Meep, on r2SCAN with the gap of HSE06 gives Ba4Nb2WO12 (R3m) an efficiency of a flat lens's zone at 532 nm of 38.4 %. r²SCAN gives hafnium vanadium silicide (Hf$_5$VSi$_4$) (P4/m) an energy of formation of -0.80 eV/atom. r²SCAN gives titanium iron arsenide (TiFeAs) (P$\bar{6}$2m) a density of 7.11 g/cm³, an energy above competing phases of 28 meV/atom, a cohesive energy of 4.75 eV/atom and a states at Fermi level of 0.48 per eV per atom. r2SCAN+rVV10 predicts that zirconium manganese silicide (ZrMnSi) (Pnma) has a largest atomic moment of 3.20 μB, a magnetisation of 0.00 T, a size of the spin polarisation at Fermi level of 0.00 % and a lead of parallel spins over the best other order of -74 meV per magnetic atom. Boltzmann transport at a constant relaxation time (r2SCAN's bands fitted to HSE06's, with spin-orbit coupling) gives mercury phosphide (HgP$_2$) (P6$_3$/mmc) a peak power factor with electrons at 600 K for 10 fs of 66.4 μW/(cm K²), a peak power factor with electrons at 600 K for 10 fs along the best axis of 79.2 μW/(cm K²), a peak power factor with holes at 600 K for 10 fs of 108.2 μW/(cm K²), a peak power factor with holes at 600 K for 10 fs along the best axis of 109.1 μW/(cm K²), a Seebeck coefficient without doping at 600 K of -111 μV/K and a conductivity mass with 10²¹ electrons per cm³ at 600 K of 0.24 mₑ. GW (G0W0@r2SCAN) predicts that barium niobium molybdenum oxide (Ba$_7$Nb$_4$MoO$_{20}$) (P3m1) (start: r²SCAN) has a calculated band gap of 4.67 eV. r2SCAN+rVV10 gives intermetallic Ba$_3$ZnGa (Cmcm) a shear modulus of 11 GPa and a Young's modulus of 28 GPa. r2SCAN+rVV10 predicts that Nd$_2$PbSi$_2$Se$_8$ (C2/c) (remark: 4f levels left out) has a calculated band gap of 2.14 eV. phonons alone in r2SCAN, at 300 K gives Zr$_3$CN$_2$ (P$\bar{3}$m1) a mean free path of electrons at 300 K in r2SCAN, with any correction for spin-orbit coupling of 6.0 nm and a phonon-limited resistivity at 300 K in r2SCAN, with any correction for spin-orbit coupling of 15.60 μΩ cm. r²SCAN predicts that strontium fluoride (Sr$_2$F$_5$) (R3m) has a density of 4.49 g/cm³, an energy above competing phases of 56 meV/atom and a cohesive energy of 4.73 eV/atom. r²SCAN gives intermetallic GdIrIn (P$\bar{6}$2m) (remark: the magnetic order is undecided) a largest atomic moment of 7.09 μB, a magnetisation of 0.00 T, a size of the spin polarisation at Fermi level of 0.00 % and a lead of parallel spins over the best other order of -4 meV per magnetic atom. phonons alone in PBEsol, at 300 K gives zirconium copper germanide (Zr$_4$CuGe) (I422) a mean free path of electrons at 300 K of 2.1 nm. Eliashberg theory (on r2SCAN's linear response, with PBEsol's spin-orbit correction) gives intermetallic Na$_3$Sn$_2$ (R$\bar{3}$m) a product of λ and the phonons' mean square energy of 39.7 meV² and a logarithmic mean energy of the phonons that couple in r2SCAN, with any correction for spin-orbit coupling of 5.8 meV. Boltzmann equation in r2SCAN+rVV10 gives cadmium zinc selenide (CdZn$_4$Se$_5$) (I$\bar{4}$) (temperature: 300) a mean lattice thermal conductivity at 300 K by the Boltzmann equation in r2SCAN of 8.32 W/(m K), a lattice thermal conductivity in its worst direction at 300 K by the Boltzmann equation in r2SCAN of 7.95 W/(m K), a ratio of the best direction's lattice thermal conductivity to the worst's at 300 K by the Boltzmann equation in r2SCAN of 1.07, a mean width of the phonons, as a share of their frequency, at 300 K by the Boltzmann equation in r2SCAN of 1.36 % and a share of the lattice thermal conductivity that is tunnelling between modes at 300 K by the Boltzmann equation in r2SCAN of 1.94 %. r²SCAN predicts that yttrium rhodium oxide (Y$_3$RhO$_6$) (R$\bar{3}$) has a net moment of 0.00 μB/atom. r²SCAN gives RbMn2S4 (P2/m) an energy of formation of -1.00 eV/atom. r2SCANh gives thulium silver sulfide (TmAgS$_2$) (I4$_1$md) a static permittivity of 19.1. r²SCAN gives 4H-ZnS (gap: G0W0, wavelength: 589, thickness: 500) a calculated Kane energy of the transition across the least direct gap of 7.21 eV. HSE06 gives BeZnSi$_2$N$_4$ (I$\bar{4}$) a lattice thermal conductivity along a at 300 K by the Boltzmann equation in HSE06 of 49.51 W/(m K), a lattice thermal conductivity along b at 300 K by the Boltzmann equation in HSE06 of 49.51 W/(m K), a lattice thermal conductivity along c at 300 K by the Boltzmann equation in HSE06 of 62.18 W/(m K), a free path beyond which half of the heat is carried at 300 K by the Boltzmann equation in HSE06 of 222.9 nm, a mean lattice thermal conductivity with one isotope of each element at 300 K by the Boltzmann equation in HSE06 of 59.25 W/(m K) and a share of the heat-carrying phonons' scattering that is by four-phonon collisions at 300 K by the Boltzmann equation in HSE06 of 2.0 %. r²SCAN predicts that the (210) surface plane of beta-Mn-type Re$_2$Mo$_3$C has a work function of 4.20 eV. r2SCAN+rVV10 with independent particles and HSE06's gap, where absorption reaches 1 per μm gives indium gallium oxide (In$_3$GaO$_6$) (R3) (remark: by direct transitions alone, 0.34 eV above the indirect gap) a photon energy at which absorption reaches 1 per μm of 3.41 eV. r²SCAN predicts that Bi2CuO4 (P4/ncc) has a density of 8.58 g/cm³, an energy above competing phases of -25 meV/atom and a cohesive energy of 3.99 eV/atom. In experiments on it, the density is 8.64 g/cm³ (kusachiite, X-ray density). HSE06+D3 gives AuZnCuSiTe$_4$ (I$\bar{4}$) a net moment of 0.00 μB/atom. r²SCAN predicts that La2ZnBi4 (P-4m2) has a redness a* less yellowness b* of 3.5.